Computed values

According to HLE17, Ti replacing Mo in lacunar spinel AlMo4S8 in F-43m (1 in 8) has a mean density of states in a window of roughly ±0.4 eV centred on EF of 0.321 states/eV per atom, a spin polarisation near the Fermi level of 2.43 %, a net spin magnetisation per cell of 3.762 μ_B and a maximum site-projected spin moment of 0.839 μ_B.

According to GGA-PBEsol, RuAl6 in Cmcm has a mean density of states in a window of roughly ±0.4 eV centred on EF of 0.280 states/eV per atom.